Simulation summary

Formula; Symmetry; System; lab value; Method; Remark; Result
K2Ca2Si2O7; P-31m; -; -; r2SCAN+rVV10; -; "density 3.14 g/cm³; energy above competing phases 8 meV/atom; cohesive energy 5.77 eV/atom"
tetragonal Sn16Be15CP32; P-4, no. 81; (1 0 1) face; -; r2SCAN; -; surface energy 0.85 J/m2
alpha-silver orthovanadate; -; -; -; r2SCAN; -; "density 6.30 g/cm³; energy above competing phases -49 meV/atom; cohesive energy 4.33 eV/atom"
defect chalcopyrite HgGa2Se4; I-4; -; smallest direct gap = 1.95 eV (thiogallate, 300 K, optical), band gap = 1.95 eV (single crystal, photoelectric measurements); HSE06; -; "calculated least direct gap 1.89 eV; calculated band gap with spin-orbit coupling 1.74 eV"
orthorhombic Au2CuSr3; Pnma, no. 62; (1 0 2) face; -; r2SCAN+rVV10; -; surface energy 0.67 J/m2
rhombohedral InBi3S6; R3m, no. 160; -; -; G0W0 from r2SCAN (with r2SCAN's spin-orbit coupling added); -; "calculated least direct gap by G0W0 with spin-orbit coupling 1.15 eV; calculated excess of the least direct gap over the band gap by G0W0 with spin-orbit coupling 0.03 eV"
rhombohedral ordered In1.5Ga0.5O3; R-3, no. 148; -; -; derived from a search for surface states (r2SCAN); may differ on a face or cut of like energy; share of the crystal's semilocal gap that the face keeps 48 %
cubic Cs2GeCl6 (cesium hexachlorogermanate); Fm-3m, no. 225; -; -; r2SCAN; -; calculated band gap 2.65 eV
monoclinic Zn2Sr2As3; C2/m, no. 12; -; -; r2SCAN+rVV10; -; formation energy -0.96 eV/atom
cubic SnSr6O8; Fm-3m, no. 225; -; -; HSE06; -; volume 17.3 Å³/atom
paraelectric LN; R-3c, no. 167; -; LiNbO3 (R3c): bulk modulus = 115.4 GPa (single crystal, 298 K, constant E, Reuss value from measured single-crystal elastic constants); r2SCAN; -; bulk modulus 159 GPa
cubic BiCoTi; F-43m, no. 216; -; -; r2SCAN+rVV10; -; volume 17.7 Å³/atom
tetragonal Ga4FeTc3; P4/mmm, no. 123; (1 0 4) face; -; r2SCAN; -; work function 4.49 eV
zircon-type thulium orthophosphate; -; -; -; r2SCAN; 4f moments left out; magnetic moment 0.00 μB/atom
trigonal Cu2ScLaSi2; P-3m1, no. 164; (10-12) face; -; r2SCAN; -; surface energy 1.26 J/m2
triclinic BaSi7P10; P1, no. 1; -; -; r2SCAN; -; magnetic moment 0.00 μB/atom
orthorhombic HfCuTlS3; Cmcm, no. 63; -; -; HSE06; -; calculated band gap 1.79 eV
monoclinic ReU2; C2/m, no. 12; -; -; r2SCAN; -; "shear modulus 68 GPa; Young's modulus 182 GPa"
orthorhombic B2S3 (diboron trisulfide); Cmcm, no. 63; -; B2S3 (phase not stated): formation enthalpy = -56.6 kcal/mol (298 K); r2SCAN; -; formation energy -0.44 eV/atom
cubic WNiSrBaO6; F-43m, no. 216; -; -; r2SCAN+U; -; volume 12.8 Å³/atom
orthorhombic SnThGe; Cmcm, no. 63; (0 2 1) face; -; r2SCAN+rVV10; -; work function 4.39 eV
triclinic FeHgMg14Si8O32; P-1, no. 2; -; -; r2SCANh; the magnetic order is undecided; "largest atomic moment 3.48 μB; magnetisation 0.08 T"
trigonal ScY2N3; P-3m1, no. 164; (10-12) face; -; HSE06, as a correction to r2SCAN; -; "electron affinity by HSE06 2.79 eV; ionisation energy by HSE06 at the most stable face 3.76 eV"
orthorhombic OsTaZr; Imma, no. 74; -; -; r2SCAN; -; "density 13.90 g/cm³; energy above competing phases 12 meV/atom; cohesive energy 7.71 eV/atom; states at Fermi level 0.73 per eV per atom"